| Formula | Space group | Theory | Result |
|---|---|---|---|
| Ta$_3$Fe$_4$Ga | R-3m, #166 | DFT-r2SCAN | field gradient Vzz (Ga) 0.94 ×10²¹ V/m²; field gradient's asymmetry (Ga) 0.22; quadrupole coupling size (Ga) 3.89 MHz; highest NQR line (Ga) 1.96 MHz |
| Y$_4$RuGa | C2/c, #15 | DFT-r2SCAN | field gradient Vzz (Ru) -13.5 ×10²¹ V/m²; field gradient's asymmetry (Ru) 0.66; quadrupole coupling size (Ru) 150 MHz; highest NQR line (Ru) 42.0 MHz; field gradient Vzz (Ga) 6.72 ×10²¹ V/m²; field gradient's asymmetry (Ga) 0.10 |